Calculated properties

Q: What does scalar-relativistic ωB97M-V give for the He + Pt system (two neutral atoms in free space) (zero of energy at infinitely separated atoms, lowest electronic state obtained) (remark: not checked against measurements; lacks spin-orbit coupling, which matters here)?
A: The interaction energy (2 Å apart) is 0.303 eV, the interaction energy (2.2 Å apart) is 0.172 eV, the interaction energy (2.4 Å apart) is 0.105 eV and the interaction energy (2.6 Å apart) is 0.069 eV.

Task: estimate the HSE06 on r²SCAN geometries result for an O atom (neighbours Ga at 1.90 Å (which has 3 O), Ga at 1.90 Å (4 O), Zn at 2.01 Å (4 O); 2.37 Å from the defect) at an O vacancy (charge 0; the missing O was bonded to 1 Ga and 3 Zn; nearest metals Zn at 2.1 Å, Zn at 2.1 Å, Zn at 2.5 Å, Ga at 2.6 Å and Ga at 3.1 Å) in amorphous oxide with a metal composition of In:Ga:Zn = 1:3:6 (remark: such values missed their lab check; a learned potential made the glass).
Answer: quadrupole coupling C_Q of ¹⁷O 5.34 MHz and field-gradient asymmetry η 0.45